- BCl$_{3}$ on unpassivated Ge(111) (2×2) with adatoms and rest atoms, adsorbed as the whole molecule, 0.60 per square nanometre: r2SCAN+rVV10 (remark: at best metastable, as a reacted form is lower in r2SCAN+rVV10) closest bonding distance of adsorbate B to surface Ge 2.13 Å, largest B-Cl bond length change upon adsorption 0.109 Å